With r²SCAN, we obtain for orthorhombic BBa2Ir [Cmcm, no. 63] a spin polarisation of the current, negative for the minority spin of 0.00 %, a lowest plasma frequency of any direction of 1.77 eV, a highest plasma frequency of any direction of 5.47 eV, a resistivity times mean free path of 20.8 10⁻¹⁶ Ω m², a resistivity times mean free path, along the best axis of 9.1 10⁻¹⁶ Ω m² and a resistivity times mean free path, along the worst axis of 61.8 10⁻¹⁶ Ω m².
Calculations on trigonal Ag2Ti [P-3m1, no. 164] with r²SCAN yield a spin polarisation of the current, negative for the minority spin of 0.00 %, a lowest plasma frequency of any direction of 3.27 eV, a highest plasma frequency of any direction of 5.67 eV, a resistivity times mean free path of 9.6 10⁻¹⁶ Ω m², a resistivity times mean free path, along the best axis of 7.9 10⁻¹⁶ Ω m² and a resistivity times mean free path, along the worst axis of 16.6 10⁻¹⁶ Ω m².
Calculations on 1T-titanium(IV) telluride [P-3m1, no. 164] with r²SCAN yield a spin polarisation of the current, negative for the minority spin of 0.00 %, a lowest plasma frequency of any direction of 1.99 eV, a highest plasma frequency of any direction of 3.37 eV, a resistivity times mean free path of 27.1 10⁻¹⁶ Ω m², a resistivity times mean free path, along the best axis of 21.2 10⁻¹⁶ Ω m² and a resistivity times mean free path, along the worst axis of 60.7 10⁻¹⁶ Ω m².
Calculations on NaY2S3 [P63/mmc] with r²SCAN yield a spin polarisation of the current, negative for the minority spin of 0.00 %, a lowest plasma frequency of any direction of 0.96 eV, a highest plasma frequency of any direction of 3.93 eV, a resistivity times mean free path of 29.5 10⁻¹⁶ Ω m², a resistivity times mean free path, along the best axis of 20.3 10⁻¹⁶ Ω m² and a resistivity times mean free path, along the worst axis of 336.7 10⁻¹⁶ Ω m².
Calculations on tetragonal N2TaTi [P4/mmm, no. 123] with r²SCAN yield a spin polarisation of the current, negative for the minority spin of 0.00 %, a lowest plasma frequency of any direction of 9.42 eV, a highest plasma frequency of any direction of 9.65 eV, a resistivity times mean free path of 5.0 10⁻¹⁶ Ω m², a resistivity times mean free path, along the best axis of 5.0 10⁻¹⁶ Ω m² and a resistivity times mean free path, along the worst axis of 5.0 10⁻¹⁶ Ω m².
With r²SCAN, we obtain for trigonal HfScTe3 [P3m1, no. 156] a spin polarisation of the current, negative for the minority spin of 0.00 %, a lowest plasma frequency of any direction of 0.81 eV, a highest plasma frequency of any direction of 3.53 eV, a resistivity times mean free path of 29.9 10⁻¹⁶ Ω m², a resistivity times mean free path, along the best axis of 20.5 10⁻¹⁶ Ω m² and a resistivity times mean free path, along the worst axis of 373.1 10⁻¹⁶ Ω m².
Calculations on hexagonal Sc4Zr5 [P6/mmm, no. 191] with r²SCAN yield a spin polarisation of the current, negative for the minority spin of 0.00 %, a lowest plasma frequency of any direction of 2.13 eV, a highest plasma frequency of any direction of 2.20 eV, a resistivity times mean free path of 26.1 10⁻¹⁶ Ω m², a resistivity times mean free path, along the best axis of 23.8 10⁻¹⁶ Ω m² and a resistivity times mean free path, along the worst axis of 32.6 10⁻¹⁶ Ω m².
Calculations on NaCl-type thorium monophosphide with r²SCAN yield a spin polarisation of the current, negative for the minority spin of 0.00 %, a lowest plasma frequency of any direction of 5.68 eV, a highest plasma frequency of any direction of 5.68 eV, a resistivity times mean free path of 11.4 10⁻¹⁶ Ω m², a resistivity times mean free path, along the best axis of 11.4 10⁻¹⁶ Ω m² and a resistivity times mean free path, along the worst axis of 11.4 10⁻¹⁶ Ω m².
With r2SCAN+rVV10, we obtain for C15 TaV2 [Fd-3m, no. 227] a spin polarisation of the current, negative for the minority spin of 0.00 %, a root-mean-square Fermi velocity of 1.79 10⁵ m/s, a lowest plasma frequency of any direction of 3.32 eV, a resistivity times mean free path of 9.4 10⁻¹⁶ Ω m², a resistivity times mean free path, along the best axis of 9.4 10⁻¹⁶ Ω m² and a resistivity times mean free path, along the worst axis of 9.4 10⁻¹⁶ Ω m².
Calculations on Lu3As2Se [Immm] with r²SCAN yield a spin polarisation of the current, negative for the minority spin of 0.00 %, a lowest plasma frequency of any direction of 4.21 eV, a highest plasma frequency of any direction of 4.67 eV, a resistivity times mean free path of 21.6 10⁻¹⁶ Ω m², a resistivity times mean free path, along the best axis of 20.2 10⁻¹⁶ Ω m² and a resistivity times mean free path, along the worst axis of 24.1 10⁻¹⁶ Ω m².
Calculations on rhombohedral AlOs4Si3 [R3, no. 146] with r²SCAN yield a spin polarisation of the current, negative for the minority spin of 0.00 %, a lowest plasma frequency of any direction of 2.54 eV, a highest plasma frequency of any direction of 2.56 eV, a resistivity times mean free path of 22.4 10⁻¹⁶ Ω m², a resistivity times mean free path, along the best axis of 22.3 10⁻¹⁶ Ω m² and a resistivity times mean free path, along the worst axis of 22.5 10⁻¹⁶ Ω m².
With r²SCAN, we obtain for monoclinic Lu3N4Zr [C2/m, no. 12] a spin polarisation of the current, negative for the minority spin of 0.00 %, a lowest plasma frequency of any direction of 3.74 eV, a highest plasma frequency of any direction of 4.72 eV, a resistivity times mean free path of 20.8 10⁻¹⁶ Ω m², a resistivity times mean free path, along the best axis of 18.1 10⁻¹⁶ Ω m² and a resistivity times mean free path, along the worst axis of 28.7 10⁻¹⁶ Ω m².